Calculated properties

| crystal | space group | theory | remark | top optical phonon [cm⁻¹] |
|---|---|---|---|---|
| orthorhombic ZnCd2Te3 | Imm2 | bond-order (force field) | without LO-TO splitting | 233 |